DFT results

PdKCsTe$_2$ (#44) / r2SCAN+rVV10 / VB1–VB2 splitting: 0.26 eV
Ga$_2$LaCa$_3$ (#26) / r²SCAN / ΔE$_f$: -0.4 eV/atom
PbCuF5 (P-1) / r2SCAN+U / theoretical band-gap energy: 0.2 eV
Ti$_2$Al$_2$PbO$_8$ (#147) / r2SCAN with spin–orbit coupling / r2SCAN+SOC band gap: 4.29 eV
C$_{16}$H$_{14}$N$_2$O$_2$S (#2) / HSE06 / theoretical band-gap energy: 3.6 eV
BaCu2O4 (I41/a) / HSE06 / theoretical band-gap energy: 2.2 eV
In$_3$Pt$_3$La (#176) / r²SCAN / ε$_2$^inter(3 eV): 12 / ε$_2$^inter(5 eV): 6.9
Li$_2$GeAt$_4$ (#12) / r2SCAN+rVV10 / VB1–VB2 splitting: 0.26 eV